DFT results

We ran r2SCAN on Rh4AgZnGa2 [P4/mmm] and found that its avg. Im ε_inter for λ from 800 to 2500 nm is 21.
We ran r2SCAN on Au6MgCa3Ge4 [Imm2] and found that its avg. Im ε_inter for λ from 800 to 2500 nm is 28.
We ran r²SCAN+rVV10 on La4AsTe3 [Cmmm] and found that its avg. Im ε_inter for λ from 800 to 2500 nm is 10.
We ran r2SCAN on HoGa2 [P6/mmm] and found that its avg. Im ε_inter for λ from 800 to 2500 nm is 9.6.